GaAl3As4 in R3m, Pb substituting for Al (site 3 of 3), 1 in 12 / r2SCAN meta-GGA (remark: doubtful: it includes the strain energy of another functional's geometry) / substitution energy 2.41 eV
MoSSe in P6̄m2, Bi replacing Mo (next to 6 Se), on 1 of 8 sublattice sites / vdW-DF-cx (remark: doubtful: it includes the strain energy of another functional's geometry) / substitution energy 5.71 eV
intermetallic TiWAl₆ in C2/m, Sn replacing Al (next to 8 Al, 1 Ti and 3 W), on 1 of 18 sublattice sites / SCAN (remark: doubtful: it includes the strain energy of another functional's geometry) / substitution energy 1.37 eV
ordered W₀.₅Mo₀.₅N in P3m1, Ti replacing Mo, on 1 of 9 sublattice sites / MACE-MPA-0 (machine-learned potential) / substitution energy -2.42 eV
Mg2CdZnO4 in P4mm, Cl substituting for O (next to 1 Cd, 1 Mg and 4 Zn), 1 in 16 / RPBE (remark: doubtful: it includes the strain energy of another functional's geometry) / substitution energy 3.09 eV
ordered MgS₀.₅Se₀.₅ in C2/m, P replacing S, -2.4% biaxial strain in the (112̄0) plane (cubic {110}), 1 in 9 substituted / r2SCAN meta-GGA (remark: doubtful: it includes the strain energy of another functional's geometry) / substitution energy 3.18 eV
GaBSb₂ in R3m, Si replacing Sb (next to 3 B and 1 Ga), on 1 of 14 sublattice sites / DFT (PBE) (remark: doubtful: it includes the strain energy of another functional's geometry) / substitution energy 0.00 eV
ordered Ge₀.₇Si₀.₃ in Cm, Al replacing Si (site 2 of 3), on 1 of 9 sublattice sites / DFT (PBEsol) (remark: doubtful: it includes the strain energy of another functional's geometry) / substitution energy 0.34 eV